DFT results

monoclinic HfO2, N–vacancy complex (N_O–V_O), on the O site with 3 Hf neighbours at a mean 2.08 Å and the O site with 3 Hf neighbours at a mean 2.08 Å, net spin 0 μB at charge +3 and 1 μB at charge +2, in a metastable form at charge +2 by DFT (r2SCAN) (remark: one charge is never the lowest (negative U)) -> mass-weighted displacement ΔQ between the charge states (+3/+2) 3.57 amu^½ Å, largest displacement of an atom between the charge states (+3/+2) 0.21 Å
hafnium zirconium oxide (HfZrO4) in Pc, substitutional La on the Zr site (La_Zr), net spin 1 μB at charge 0 and 0 μB at charge -1 by HISS (remark: the same atoms are lower as another defect) -> mass-weighted displacement ΔQ between the charge states (0/-1) 2.94 amu^½ Å, largest displacement of an atom between the charge states (0/-1) 0.25 Å
beta-Si3N4, B–C complex (B_Si–C_Si), net spin 2 μB at charge +1 and 1 μB at charge 0, in a metastable form at charge 0 by hybrid DFT (HSE06) -> mass-weighted displacement ΔQ between the charge states (+1/0) 1.41 amu^½ Å, largest displacement of an atom between the charge states (+1/0) 0.22 Å
zinc blende CdTe, substitutional Pd on the Cd site (Pd_Cd), net spin 2 μB at charge 0 and 1 μB at charge -1 by DD-r2SCAN -> mass-weighted displacement ΔQ between the charge states (0/-1) 5.49 amu^½ Å, largest displacement of an atom between the charge states (0/-1) 0.18 Å
indium gallium zinc oxide (InGaZnO4) in P2/m, Hf–F complex (Hf_In–F_i), with its cations ordered, on the In site with 6 O neighbours at a mean 2.19 Å, net spin 1 μB at charge +1 and 0 μB at charge 0, in a metastable form at charge +1 by HISS -> mass-weighted displacement ΔQ between the charge states (+1/0) 8.55 amu^½ Å, largest displacement of an atom between the charge states (+1/0) 0.89 Å